[DFT-r2SCAN] (2×1)-reconstructed Si₀.₅Ge₀.₅(100) surface with one H bonded to each dimer atom and 3.3 HF per nm² added afterward, recoil ejection of SiF3 from the surface, outward momentum normal to the surface imparted to the entire SiF₃ moiety, attached via 1 Si–Ge bond with its Si lying 1.40 Å beneath the topmost atom, 1.22 nm² simulation cell, 0 K: interatomic distance in the Si–Ge bond to the surface before momentum transfer = 2.37 Å, mean Si-F bond length within the group (before the kick) = 1.59 Å, total Bader charge of the group before recoil = -0.08 e